| formula | space group | system | functional | result |
|---|---|---|---|---|
| monoclinic Ta3VN4O4 | Cm | constrained to the Ta3NbN4O4 lattice | DFT-r2SCAN | mean distance to the closest neighbouring atom 1.903 Å; average V-site bond length (6 nearest neighbors) 2.028 Å |
| monoclinic InGa5P6 | Cm | - | DFT-PBE | E_f -0.37 eV/atom |
| Ag4CuNiSn2 | Pmm2 | - | DFT-PBE | density of states within about 0.2 eV of the Fermi energy 0.353 states/eV per atom |
| WMoS4 | - | 2D sheet, +0.75% equibiaxial in-plane strain | DFT-PBEsol | E_vac − E_CBM 4.16 eV |